DFT results

We ran GGA-PBE on orthorhombic Cr₃Pd₅Cu₄ (space group Pmmn) and found that its calculated lowest unoccupied minus highest occupied band energy on the Brillouin-zone sampling grid (can exceed the band gap, 0 if smaller than 0.1 eV) is 0.00 eV. When rhombohedral Hf₂Zr₂NbO₁₀ (space group R3̄m) is calculated with MACE-MPA-0 (machine-learned potential), the elastic modulus C44 is 164.8 GPa, the isotropic Poisson ratio (VRH) is 0.331, the isotropic aggregate VP is 6.912 km s⁻¹, the shear sound speed (polycrystalline) is 3.477 km s⁻¹ and the θD^el is 521.1 K. We ran GGA-PBE on wurtzite CdSe (space group P63mc) (-1.2% biaxial strain in the (0001) plane) and found that its lowest optical phonon frequency at Γ (imaginary shown as negative) is 31.38 cm⁻¹. When Sc3V3Bi2 (space group Amm2) is calculated with optB88-vdW (remark: doubtful), the average DOS within approximately ±0.2 eV of the Fermi level is 1.172 states/eV per atom. When hexagonal ordered Mo₀.₅W₀.₅S₂ (space group P6̄m2) is calculated with GFN1-xTB (tight binding) (remark: doubtful: it relaxed to a cell whose proportions differ from the given one's by over 8%), the volume per atom is 17 Å^3/atom. We ran r²SCAN on zinc-blende AlP (space group F-43m) (+2.25% shear strain between [110] and [001]) (remark: doubtful) and found that its me* is 0.32 m_e. We ran GGA-PBEsol on monoclinic InGaAlN₃ (space group Cc) (biaxially strained by +2.4% in the (100) plane, cell otherwise fixed) and found that its strain energy per atom is 16.07 meV per atom and its mean biaxial stress (tension positive) is 8.866 GPa. We ran GGA-PBEsol on B2 RuAl (space group Pm3̄m) ((001)-plane biaxial strain: +1.5%) and found that its average DOS within approximately ±0.2 eV of the Fermi level is 0.784 states/eV per atom, its mean Fermi speed is 5.593 10⁵ m/s, its strain energy per atom is 6.227 meV per atom and its mean biaxial stress (tension positive) is 5.051 GPa.